DFT results

near-interface V_O–H defect in the a-Al2O3/β-Ga2O3(-201) stack, 0.7 Å into the amorphous Al2O3 from interface 2
functional: HSE06 hybrid DFT
remark: one site in one model; the passivant doesn't stay bonded at the defect; its depth differs with its charge; this method missed its lab check
transition level above valence band of β-Ga2O3 (+3/+1): 3.44 eV

an O vacancy with 2 N in place of 2 O beside it near the interface of amorphous SiO2 on β-Ga2O3(-201), 1.0 Å into the β-Ga2O3 from interface 1
functional: r2SCAN meta-GGA
remark: one site in one model; a metastable level in HSE06; the defect moves or rebonds away from this site; includes a wider rearrangement of the stack; the same calculation in HSE06 missed its lab check
transition level above valence band of β-Ga2O3 (+2/+1): 1.00 eV